[PBEsol] YScAlInN4 in Pmm2: orientationally averaged effective hole mass (harmonic average) = 0.590 m_e, frequency of the highest optical mode at Γ in the computed cell = 649.1 cm-1
[LAK] WSSe in R3m, sheet, 3 layers: orientationally averaged effective hole mass (harmonic average) = 0.876 m_e
[optB88-vdW] Mg4Ge2SnSiN8 in P1 (remark: doubtful): orientationally averaged effective hole mass (harmonic average) = 0.607 m_e
[PBE] InGaAl2O6 in R3, rhombohedral (remark: doubtful): orientationally averaged effective hole mass (harmonic average) = 1.912 m_e
[LDA (VWN)] Tl2O in R-3m, rhombohedral (remark: doubtful): orientationally averaged effective hole mass (harmonic average) = 0.452 m_e
[PBEsol] Mg2GeO4 in I-42d (remark: doubtful): orientationally averaged effective hole mass (harmonic average) = 3.086 m_e
[PBE+D3(BJ)] MgZnGe4O10 in Amm2, orthorhombic (remark: doubtful): orientationally averaged effective hole mass (harmonic average) = 1.639 m_e
[r²SCAN] YScInN3 in Amm2, orthorhombic: orientationally averaged effective hole mass (harmonic average) = 0.667 m_e, mixing enthalpy with respect to Cmcm YSc2N3 and Cmcm YIn2N3 = 21.24 meV per atom
[PBE] ordered WS0.5Se1.5 in P2/m, monoclinic: orientationally averaged effective hole mass (harmonic average) = 0.776 m_e
[LDA] In6Al4As8SbP in P1, triclinic (remark: doubtful: the gap is so narrow that the bands may be inverted): orientationally averaged effective hole mass (harmonic average) = 0.069 m_e
[PW91] MgZnHf2O6 in R3: orientationally averaged effective hole mass (harmonic average) = 1.582 m_e
[AM05] NaLi3PbO4 in P-1 (remark: doubtful): orientationally averaged effective hole mass (harmonic average) = 2.183 m_e